Calculated properties

We ran r2SCAN on HfTi2MnCo8 (space group R3m, rhombohedral) and found that its 3d-projected electron count per Co site in the occupied bands is 7.8 and its DOS-weighted average of E − EF over occupied Co 3d states is -2.73 eV.

When double perovskite Eu2MgIrO6 is calculated with r2SCAN, the 2p-projected electron count per O site in the occupied bands is 4.9 and the DOS-weighted average of E − EF over occupied O 2p states is -3.90 eV.

When Y4AgS2 (space group Cmcm) is calculated with r2SCAN, the 4d-projected electron count per Y site in the occupied bands is 2.1, the DOS-weighted average of E − EF over occupied Y 4d states is -2.31 eV, the 4d-projected electron count per Ag site in the occupied bands is 9.7, the DOS-weighted average of E − EF over occupied Ag 4d states is -5.13 eV, the 3p-projected electron count per S site in the occupied bands is 4.6 and the DOS-weighted average of E − EF over occupied S 3p states is -5.18 eV.

When titanium trichloride (TiCl3) (space group C2/m, monoclinic) is calculated with r2SCAN+U+rVV10, the 3d-projected electron count per Ti site in the occupied bands is 2.4, the titanium 3d band centre (filled states only, valence band top at zero) is -2.57 eV, the 3p-projected electron count per Cl site in the occupied bands is 5.4 and the chlorine 3p band centre (filled states only, valence band top at zero) is -3.25 eV.

We ran r2SCAN on Y3Cu4Ge4 (space group Immm) and found that its 4d-projected electron count per Y site in the occupied bands is 2.2, its DOS-weighted average of E − EF over occupied Y 4d states is -2.72 eV, its 3d-projected electron count per Cu site in the occupied bands is 9.7, its DOS-weighted average of E − EF over occupied Cu 3d states is -3.30 eV, its 4s-projected electron count per Ge site in the occupied bands is 1.4 and its DOS-weighted average of E − EF over occupied Ge 4s states is -8.99 eV.

When Rb2Mn2C12O12·2H2O (space group P21/c, monoclinic) is calculated with r2SCAN+rVV10, the 4p-projected electron count per Rb site in the occupied bands is 6.0, the rubidium 4p band centre (filled states only, valence band top at zero) is -10.26 eV, the 3d-projected electron count per Mn site in the occupied bands is 5.2, the manganese 3d band centre (filled states only, valence band top at zero) is -1.74 eV, the 1s-projected electron count per H site in the occupied bands is 0.4 and the hydrogen 1s band centre (filled states only, valence band top at zero) is -9.15 eV.

When Zr5In3Ga (space group P63/mcm, hexagonal) is calculated with r2SCAN, the 4s-projected electron count per Ga site in the occupied bands is 1.1, the DOS-weighted average of E − EF over occupied Ga 4s states is -6.42 eV, the 4p-projected electron count per Ga site in the occupied bands is 2.2 and the DOS-weighted average of E − EF over occupied Ga 4p states is -2.43 eV.

When Rb3Ho2TmO6 (space group C2/m) is calculated with r2SCAN, the 2p-projected electron count per O site in the occupied bands is 5.1 and the oxygen 2p band centre (filled states only, valence band top at zero) is -1.10 eV.

When Ag3CuRh2O6 (space group C2/m, monoclinic) is calculated with r2SCAN+U, the 2p-projected electron count per O site in the occupied bands is 4.9 and the DOS-weighted average of E − EF over occupied O 2p states is -4.55 eV.

When Sc4AgAuGa2 (space group R-3m, rhombohedral) is calculated with r2SCAN, the 3d-projected electron count per Sc site in the occupied bands is 1.8, the DOS-weighted average of E − EF over occupied Sc 3d states is -2.08 eV, the 4d-projected electron count per Ag site in the occupied bands is 9.7, the DOS-weighted average of E − EF over occupied Ag 4d states is -5.38 eV, the 5d-projected electron count per Au site in the occupied bands is 9.6 and the DOS-weighted average of E − EF over occupied Au 5d states is -5.33 eV.

When layered LiFe(SO4)(OH) is calculated with r2SCAN+U, the 3d-projected electron count per Fe site in the occupied bands is 6.2, the iron 3d band centre (filled states only, valence band top at zero) is -3.18 eV, the 1s-projected electron count per H site in the occupied bands is 0.3, the hydrogen 1s band centre (filled states only, valence band top at zero) is -7.39 eV, the 3p-projected electron count per S site in the occupied bands is 1.2 and the sulfur 3p band centre (filled states only, valence band top at zero) is -8.19 eV.

When Zr2Rh6B (space group Fm-3m, cubic) is calculated with r2SCAN, the 4d-projected electron count per Zr site in the occupied bands is 2.8, the DOS-weighted average of E − EF over occupied Zr 4d states is -2.95 eV, the 4d-projected electron count per Rh site in the occupied bands is 8.2, the DOS-weighted average of E − EF over occupied Rh 4d states is -2.91 eV, the 2p-projected electron count per B site in the occupied bands is 2.4 and the DOS-weighted average of E − EF over occupied B 2p states is -4.96 eV.

When Zr2TiGa2 (space group Immm, orthorhombic) is calculated with r2SCAN, the 4d-projected electron count per Zr site in the occupied bands is 3.0, the DOS-weighted average of E − EF over occupied Zr 4d states is -1.41 eV, the 3d-projected electron count per Ti site in the occupied bands is 2.8, the DOS-weighted average of E − EF over occupied Ti 3d states is -1.29 eV, the 4s-projected electron count per Ga site in the occupied bands is 1.1 and the DOS-weighted average of E − EF over occupied Ga 4s states is -6.68 eV.

When LiZnFeF6 (space group P321) is calculated with r2SCAN+U, the 3d-projected electron count per Zn site in the occupied bands is 10, the zinc 3d band centre (filled states only, valence band top at zero) is -2.68 eV, the 3d-projected electron count per Fe site in the occupied bands is 5.5, the iron 3d band centre (filled states only, valence band top at zero) is -5.25 eV, the 2p-projected electron count per F site in the occupied bands is 5.7 and the fluorine 2p band centre (filled states only, valence band top at zero) is -2.43 eV.

We ran r2SCAN on ordered CaPt2In0.5Al1.5 (space group P-4m2, tetragonal) and found that its 3p-projected electron count per Al site in the occupied bands is 2.3 and its DOS-weighted average of E − EF over occupied Al 3p states is -3.49 eV.

When Ag5Au6Sb (space group Immm, orthorhombic) is calculated with r2SCAN, the 5p-projected electron count per Sb site in the occupied bands is 3.6 and the DOS-weighted average of E − EF over occupied Sb 5p states is -4.04 eV.

When banalsite (Na2BaAl4Si4O16) (space group Iba2, orthorhombic) is calculated with r2SCAN, the 2p-projected electron count per O site in the occupied bands is 5.2 and the oxygen 2p band centre (filled states only, valence band top at zero) is -2.17 eV.

When Mg4Pt2InSi (space group P-6m2) is calculated with r2SCAN, the 5d-projected electron count per Pt site in the occupied bands is 9.2, the DOS-weighted average of E − EF over occupied Pt 5d states is -3.97 eV, the 5s-projected electron count per In site in the occupied bands is 1.4, the DOS-weighted average of E − EF over occupied In 5s states is -6.28 eV, the 5p-projected electron count per In site in the occupied bands is 3.0 and the DOS-weighted average of E − EF over occupied In 5p states is -3.17 eV.

When Ru2AlGe (space group P4/mmm) is calculated with r2SCAN, the 4p-projected electron count per Ge site in the occupied bands is 2.5 and the DOS-weighted average of E − EF over occupied Ge 4p states is -4.63 eV.

We ran r2SCAN+U on K2PuNb3O12 (space group R-3m, rhombohedral) and found that its 4d-projected electron count per Nb site in the occupied bands is 2.5, its niobium 4d band centre (filled states only, valence band top at zero) is -3.47 eV, its 2p-projected electron count per O site in the occupied bands is 4.7 and its oxygen 2p band centre (filled states only, valence band top at zero) is -2.13 eV.

When cobalt sulfarsenide (CoAsS) (space group P213, cubic) is calculated with r2SCAN, the 3d-projected electron count per Co site in the occupied bands is 7.9, the cobalt 3d band centre (filled states only, valence band top at zero) is -1.41 eV, the 4s-projected electron count per As site in the occupied bands is 1.7, the arsenic 4s band centre (filled states only, valence band top at zero) is -10.48 eV, the 4p-projected electron count per As site in the occupied bands is 3.3 and the arsenic 4p band centre (filled states only, valence band top at zero) is -3.33 eV.

When Ca2NiIr3Sn4 (space group P-4m2) is calculated with r2SCAN, the 3d-projected electron count per Ni site in the occupied bands is 8.9, the DOS-weighted average of E − EF over occupied Ni 3d states is -1.85 eV, the 5d-projected electron count per Ir site in the occupied bands is 8.3, the DOS-weighted average of E − EF over occupied Ir 5d states is -2.63 eV, the 5s-projected electron count per Sn site in the occupied bands is 1.4 and the DOS-weighted average of E − EF over occupied Sn 5s states is -8.08 eV.

We ran r2SCAN on MgHf5Rh6 (space group Immm, orthorhombic) and found that its 5d-projected electron count per Hf site in the occupied bands is 2.9, its DOS-weighted average of E − EF over occupied Hf 5d states is -3.35 eV, its 4d-projected electron count per Rh site in the occupied bands is 8.3 and its DOS-weighted average of E − EF over occupied Rh 4d states is -3.32 eV.

We ran r2SCAN on Ca6Cu2Ag (space group Immm, orthorhombic) and found that its 3d-projected electron count per Cu site in the occupied bands is 9.9, its DOS-weighted average of E − EF over occupied Cu 3d states is -3.08 eV, its 4d-projected electron count per Ag site in the occupied bands is 9.9 and its DOS-weighted average of E − EF over occupied Ag 4d states is -4.73 eV.

We ran r2SCAN on LaHfTaN3 (space group P21/m, monoclinic) and found that its 5d-projected electron count per La site in the occupied bands is 1.7, its DOS-weighted average of E − EF over occupied La 5d states is -3.56 eV, its 4f-projected electron count per La site in the occupied bands is 0.3, its DOS-weighted average of E − EF over occupied La 4f states is -2.57 eV, its 5d-projected electron count per Hf site in the occupied bands is 2.2 and its DOS-weighted average of E − EF over occupied Hf 5d states is -3.81 eV.

When C16H13AuCl4N2 (space group Pc) is calculated with r2SCAN+rVV10, the 2p-projected electron count per C site in the occupied bands is 2.8, the carbon 2p band centre (filled states only, valence band top at zero) is -4.68 eV, the 3p-projected electron count per Cl site in the occupied bands is 5.4 and the chlorine 3p band centre (filled states only, valence band top at zero) is -1.60 eV.

We ran r2SCAN on TlAgPuS3 (space group Cmcm, orthorhombic) and found that its 6s-projected electron count per Tl site in the occupied bands is 1.9, its thallium 6s band centre (filled states only, valence band top at zero) is -4.43 eV, its 6p-projected electron count per Tl site in the occupied bands is 0.8, its 4d-projected electron count per Ag site in the occupied bands is 9.7, its silver 4d band centre (filled states only, valence band top at zero) is -3.98 eV and its 6d-projected electron count per Pu site in the occupied bands is 2.4.

We ran r2SCAN+rVV10 on Nb3SeBr4Cl3 (space group P3m1, trigonal) and found that its 3p-projected electron count per Cl site in the occupied bands is 5.2 and its chlorine 3p band centre (filled states only, valence band top at zero) is -4.68 eV.

We ran r2SCAN on Mn5GeB2 (space group I4/mcm, tetragonal) and found that its 3d-projected electron count per Mn site in the occupied bands is 5.8, its DOS-weighted average of E − EF over occupied Mn 3d states is -2.52 eV, its 4s-projected electron count per Ge site in the occupied bands is 1.4, its DOS-weighted average of E − EF over occupied Ge 4s states is -10.04 eV, its 4p-projected electron count per Ge site in the occupied bands is 3.3 and its DOS-weighted average of E − EF over occupied Ge 4p states is -4.20 eV.

We ran r2SCAN on Ba3Au3Ga2 (space group Cmcm, orthorhombic) and found that its 5p-projected electron count per Ba site in the occupied bands is 6.0, its DOS-weighted average of E − EF over occupied Ba 5p states is -14.09 eV, its 5d-projected electron count per Au site in the occupied bands is 9.7, its DOS-weighted average of E − EF over occupied Au 5d states is -4.65 eV, its 4s-projected electron count per Ga site in the occupied bands is 1.6 and its DOS-weighted average of E − EF over occupied Ga 4s states is -5.98 eV.

We ran r2SCAN on Y2Cu4Zn5 (space group Immm) and found that its 4d-projected electron count per Y site in the occupied bands is 2.7, its DOS-weighted average of E − EF over occupied Y 4d states is -2.23 eV, its 3d-projected electron count per Cu site in the occupied bands is 9.8, its DOS-weighted average of E − EF over occupied Cu 3d states is -3.28 eV, its 3d-projected electron count per Zn site in the occupied bands is 10 and its DOS-weighted average of E − EF over occupied Zn 3d states is -7.42 eV.

When Ba5Bi5O13 (space group C2, monoclinic) is calculated with r2SCAN, the 5p-projected electron count per Ba site in the occupied bands is 5.9, the barium 5p band centre (filled states only, valence band top at zero) is -12.33 eV, the 6s-projected electron count per Bi site in the occupied bands is 1.5, the bismuth 6s band centre (filled states only, valence band top at zero) is -9.13 eV, the 6p-projected electron count per Bi site in the occupied bands is 1.5 and the bismuth 6p band centre (filled states only, valence band top at zero) is -4.27 eV.